Calculated properties

Compound	Symmetry	Theory	Transverse sound velocity v_t of the polycrystalline aggregate [km/s]	Debye temperature from elastic wave velocities [K]
Y₂BiCu₃O₆	C2/m, no. 12	SevenNet-0+D3(BJ) (machine-learned potential)	1.849	248.0
W3TaMo2Al2	Pmm2	HSEsol	3.322	444.1
Zr₃Ti₃Ta₂N₂	Fmmm, no. 69	DFT-PBEsol	3.213	425.0
Ti₂Ir₅Rh	I4/mmm, no. 139	PET-MAD-S 1.6 (machine-learned potential)	3.195	434.0